Computed values

| crystal | space group | case | functional | result | expt. |
|---|---|---|---|---|---|
| Hf7Zr8WO32 | I-42m | - | r²SCAN | cell volume per atom 11 Å^3/atom | - |
| Cu4HfW3O16 | P1 | - | r²SCAN | cell volume per atom 11 Å^3/atom | - |
| Ge9Te2 | P-4m2, #115 | - | r²SCAN+rVV10 | formation energy 0.0 eV atom⁻¹ | - |
| Sc2W3C5 | R-3m, #166 | - | r²SCAN | magnetic moment per atom 0.0 μ_B/atom | - |
| BaLa5ZnS5 | P4/nmm, #129 | - | r²SCAN | formation energy -2.0 eV atom⁻¹ | - |
| Cu4FeIn3Te8 | P-4, #81 | - | r²SCAN | magnetic moment per atom 0.0 μ_B/atom | - |
| Hf12Hg3Pb2B6Bi5 | P-6m2, #187 | - | r²SCAN+rVV10 | crystallographic density D_x 12.67 g/cm³; formation energy with respect to competing phases 35 meV per atom; cohesive energy E_c 5.45 eV atom⁻¹; Fermi-level density of states 0.41 per eV per atom | - |
| BaLaS2 | R-3m, #166 | - | r²SCAN | computed band gap 0.0 eV | - |
| GeAsS3Cl | C2/m, #12 | - | HSE06+D3 | formation energy -0.4 eV atom⁻¹ | - |
| Zn2NCl | Pna21, #33 | - | r²SCAN | self-trapping energy E_ST of a hole 0.52 eV; STH level depth 1.15 eV | - |
| LiBa3SiTe4I3 | P63, #173 | (10-10) surface | r²SCAN | E_vac − E_VBM 4.8 eV | - |
| Y4InN3 | P63/mmc | (10-12) surface | r²SCAN | workfunction 2.9 eV | - |
| LiGaGeO4 | I-4 | - | r²SCAN | crystallographic density D_x 4.04 g/cm³; cohesive energy E_c 4.83 eV atom⁻¹ | - |
| HfZr2Pd2 | P4/nmm, #129 | - | GGA-PBEsol | magnetic moment per atom 0.0 μ_B/atom | - |
| CaO2 | I4/mmm, #139 | - | r²SCAN+rVV10 | formation energy -2.2 eV atom⁻¹ | formation enthalpy -652.7 kJ/mol (298 K) |
| Sr2Ca3LaCu2Zn4Si6 | C2/m, #12 | - | r²SCAN | formation energy -0.5 eV atom⁻¹ | - |
| ordered Mg0.5Cd0.5S | Pna21, #33 | - | r²SCAN+rVV10 | crystallographic density D_x 3.52 g/cm³; formation energy with respect to competing phases 25 meV per atom; cohesive energy E_c 3.54 eV atom⁻¹ | - |
| Ba2HfO4 | I4/mmm, #139 | - | r²SCAN+U | magnetic moment per atom 0.0 μ_B/atom | - |
| WBS4 | P21, #4 | - | r²SCAN+rVV10 | computed direct band gap 1.93 eV; computed band-gap energy (incl. SOC) 1.68 eV | - |
| Ca2Pd | P-62m | interstitial H | r²SCAN | binding energy of an extra hydrogen atom to the host lattice 0.48 eV; ΔV_rel(H_i) 2.3 Å3; difference in total cell magnetic moment (with minus without one interstitial H atom) 0.00 Bohr magnetons | - |
| IrPd11Au4Sn13Sb3 | P3m1, #156 | - | LDA | K_0 127 GPa | - |
| V2SiTe4 | P-1 | - | r²SCAN+rVV10 | exfoliation energy 20.9 meV Å⁻² | - |
| GdAl22O34 | P-1 | - | r²SCAN | highest magnetic moment on any atom 7.13 Bohr magnetons; net magnetization 0.00 T; energetic preference for ferromagnetism over the lowest-lying alternative ordering -28 meV per magnetic atom | - |
| Cu2NbSi | Cmcm, #63 | - | LDA | formation energy -0.4 eV atom⁻¹ | - |
| ZnBeSe2 | Pm, #6 | - | r²SCAN | magnetic moment per atom 0.0 μ_B/atom | - |
| Sc5Pt9Si7 | P-6, #174 | (10-11) surface | r²SCAN | γ_surf 1.8 J m⁻² | - |
| LaNiGa3 | I4mm, #107 | - | r²SCAN | cell volume per atom 19 Å^3/atom | - |
| Sr3Zr2O7 | I4/mmm | - | r²SCAN | magnetic moment per atom 0.0 μ_B/atom | - |
| KNbSe2 | R3m | - | r²SCAN+rVV10 | formation energy -1.2 eV atom⁻¹ | - |
| K2Ba3F8 | P-3m1 | - | r²SCAN+rVV10 | cell volume per atom 20 Å^3/atom | - |
| LiCu3TiS4 | P-43m | - | HSE | lowest energy change on exchanging the positions of two dissimilar atoms 0.84 eV | - |
| La2IrO6 | P21/c, #14 | neutral vacant oxygen site (VO), O-rich conditions | r²SCAN | defect formation enthalpy ΔH_f 2.7 eV | - |